First-principles data

Task: estimate the r²SCAN+rVV10 result for enolic hexafluoroacetylacetone on pristine GaAs(110) (molecular adsorption, coverage 0.74 nm⁻²).
Answer: minimum C-As distance between adsorbate C and surface As 2.05 Å, minimum O-Ga distance between adsorbate O and surface Ga 1.88 Å, maximum adsorption-induced C–C bond length change 0.132 Å, maximum change in C–O bond length upon adsorption 0.111 Å and maximum change in O–H bond length upon adsorption -0.038 Å